Calculated properties

## Ba2Sr2Sb2S in I4/mmm
r²SCAN+rVV10 shifted to the HSE06 gap results
refractive index at 589 nm (across c): 3.63
refractive index at 589 nm (along c): 3.40

## Pu2NI3 in C2/m
r²SCAN+rVV10 shifted to the HSE06 gap results
refractive index at 589 nm (along b): 2.33
refractive index at 589 nm (along a): 2.53
refractive index at 589 nm (perpendicular to the ab plane): 2.62

## Rh2SeSBr2 in Cm
r²SCAN+rVV10 shifted to the HSE06 gap results
refractive index at 589 nm (nearly perpendicular to the bc plane): 3.36
refractive index at 589 nm (at 7° from c): 3.86
refractive index at 589 nm (along b): 3.92

## Na4ThMo4O16 (sodium thorium molybdenum oxide) in I4_1/a
r²SCAN shifted to the HSE06 gap results
refractive index at 589 nm (across c): 1.93
refractive index at 589 nm (along c): 1.92

## GeSb4S7 in P21/m
r²SCAN+rVV10 shifted to the HSE06 gap results
refractive index at 589 nm (nearly perpendicular to the ab plane): 3.45
refractive index at 589 nm (at 5° from a): 4.19
refractive index at 589 nm (along b): 4.45

## C12H22Cl2CoN2O12 in P-1
r²SCAN+U+rVV10 shifted to the HSE06 gap results
refractive index at 589 nm (at 41° from b): 1.49
refractive index at 589 nm (at 34° from a): 1.74
refractive index at 589 nm (at 24° from c): 1.87

## NaFeCl3 in P21/m
r²SCAN+U+rVV10 shifted to the HSE06 gap results
refractive index at 589 nm (at 34° from c): 1.75
refractive index at 589 nm (along b): 1.79
refractive index at 589 nm (at 47° from a): 1.82

## K4N2Br3 in C2/c
r²SCAN+rVV10 shifted to the HSE06 gap results
refractive index at 589 nm (at 31° from c): 1.55
refractive index at 589 nm (along b): 1.58
refractive index at 589 nm (at 34° from a): 1.61

## Li2PdNpO6 (lithium palladium neptunium oxide) in R3
r²SCAN shifted to the HSE06 gap results
refractive index at 589 nm (across c): 2.71
refractive index at 589 nm (along c): 2.74

## InRuO4 (indium ruthenium oxide) in P2/c
r²SCAN shifted to the HSE06 gap results
refractive index at 589 nm (at 32° from a): 2.86
refractive index at 589 nm (along b): 2.96
refractive index at 589 nm (at 35° from c): 3.06

## PtSiP in Pbca
r²SCAN shifted to the HSE06 gap results
refractive index at 589 nm (along a): 4.49
refractive index at 589 nm (along b): 4.42
refractive index at 589 nm (along c): 4.83

## FrSbCl4 in C2/m
r²SCAN+rVV10 shifted to the HSE06 gap results
refractive index at 589 nm (at 55° from c): 1.91
refractive index at 589 nm (at 30° from a): 2.04
refractive index at 589 nm (along b): 2.06

## NaCu2UCl8 (sodium copper uranium chloride) in P-1
r²SCAN+U shifted to the HSE06 gap results
refractive index at 589 nm (at 49° from c): 1.64
refractive index at 589 nm (at 24° from b): 1.86
refractive index at 589 nm (at 32° from a): 2.01

## Ba2Bi2O2S3 in C2/m
r²SCAN+rVV10 shifted to the HSE06 gap results
refractive index at 589 nm (along c): 2.36
refractive index at 589 nm (perpendicular to the bc plane): 3.21
refractive index at 589 nm (along b): 3.33

## Ag3Mg2P5O16 in P2/c
r²SCAN shifted to the HSE06 gap results
refractive index at 589 nm (along b): 1.63
refractive index at 589 nm (at 24° from c): 1.64
refractive index at 589 nm (at 25° from a): 1.66

## PbGaSbO6 in P-31c
r²SCAN shifted to the HSE06 gap results
refractive index at 589 nm (across c): 2.40
refractive index at 589 nm (along c): 2.22

## C4H4N2OS in P2_1/c
r²SCAN+rVV10 shifted to the HSE06 gap results
refractive index at 589 nm (at 42° from a): 1.60
refractive index at 589 nm (along b): 2.08
refractive index at 589 nm (at 41° from c): 2.37

## TlPb2Cl5 (thallium lead chloride) in P2_1/c
r²SCAN shifted to the HSE06 gap + SOC results
refractive index at 589 nm (along c): 2.31
refractive index at 589 nm (along b): 2.31
refractive index at 589 nm (along a): 2.35

## SrAgScTe2Se in Cmcm
r²SCAN+rVV10 shifted to the HSE06 gap results
refractive index at 589 nm (along a): 3.42
refractive index at 589 nm (along b): 3.41
refractive index at 589 nm (along c): 3.36

## C13H13ClN4O in P-1
r²SCAN+rVV10 shifted to the HSE06 gap results
refractive index at 589 nm (at 11° from c): 1.65
refractive index at 589 nm (at 51° from a): 1.88
refractive index at 589 nm (at 37° from b): 2.13

## KNbBr6 (potassium niobium bromide) in C2/c
r²SCAN+rVV10 shifted to the HSE06 gap results
refractive index at 589 nm (at 13° from c): 2.52
refractive index at 589 nm (along b): 2.57
refractive index at 589 nm (at 17° from a): 2.74

## Na2BiInSe4 in P2/m
r²SCAN+rVV10 shifted to the HSE06 gap results
refractive index at 589 nm (nearly perpendicular to the ab plane): 3.07
refractive index at 589 nm (along b): 3.46
refractive index at 589 nm (at 4° from a): 3.55

## C14H14N2O4S in P-1
r²SCAN+rVV10 shifted to the HSE06 gap results
refractive index at 589 nm (at 8° from a): 1.72
refractive index at 589 nm (at 29° from b): 1.90
refractive index at 589 nm (at 35° from c): 2.05

## Mg2MnSe3 (magnesium manganese selenide) in Imm2
r²SCAN+rVV10 shifted to the HSE06 gap results
refractive index at 589 nm (along a): 2.30
refractive index at 589 nm (along b): 2.26
refractive index at 589 nm (along c): 2.26